{"formula": "reaction Ru(Cp)* → Ru(cyclo[CCHCHCHCH])* + H* on Ru(0001) precovered with 3.9 N per nm²", "case": "lateral cell area: 1.02 nm²", "xc": "rev-vdW-DF2", "remark": "this method missed its lab check on clean surfaces' barriers; the layer rearranges into a higher form than its reference, and a lower one may exist; the search may have missed a lower arrangement of the layer; it binds differently on the clean surface", "transition-state destabilisation relative to the clean surface, both energies referenced to the gas (positive = less stable) [eV]": 0.19}
{"formula": "the reaction H2O2* → 2 OH* on Rh(111) precovered with 6.0 CH3C per nm²", "case": "1.01 nm² cell", "xc": "r²SCAN+rVV10//rev-vdW-DF2", "remark": "the same calculation in rev-vdW-DF2 missed its lab check on clean surfaces' barriers; the slab's lower magnetic state isn't used; the clean surface's value is doubtful", "transition-state destabilisation relative to the clean surface, both energies referenced to the gas (positive = less stable) [eV]": 0.09}
{"formula": "reaction Ni(iPr-amd)2* → Ni(CH3CH(CH2)NC(CH3)NCH(CH3)CH3)(iPr-amd)* + H* on Al/Ni-terminated NiAl(110) precovered with 12.2 Al per nm²", "case": "1.64 nm² cell, iPr-amd: N,N'-diisopropylacetamidinate", "xc": "rev-vdW-DF2", "remark": "this method missed its lab check on clean surfaces' barriers; the surface itself rearranges; the clean surface was searched harder than the layer; it binds differently on the clean surface", "transition-state destabilisation relative to the clean surface, both energies referenced to the gas (positive = less stable) [eV]": -1.12}
{"formula": "reaction Mo(PhEt)2* → Mo(cyclo[C(CHCH3)CHCHCHCHCH])(PhEt)* + H* on Mo(110) precovered with 4.6 H per nm²", "case": "1.75 nm² cell, PhEt: ethylbenzene", "xc": "RPBE//rev-vdW-DF2", "transition-state destabilisation relative to the clean surface, both energies referenced to the gas (positive = less stable) [eV]": 0.14}